Simulation summary

SevenNet-l3i5 (machine-learned potential) run on CrMo4N4Ta2W (space group I4mm, No. 107) finished: shear modulus (Hill average) = 82.58 GPa, Young's modulus (Hill average) = 229.6 GPa, highest zone-centre vibration of the computed cell = 696.1 cm⁻¹, Poisson's ratio (Hill average) = 0.390, longitudinal speed of sound in a polycrystal = 6.231 km/s, transverse speed of sound in a polycrystal = 2.643 km/s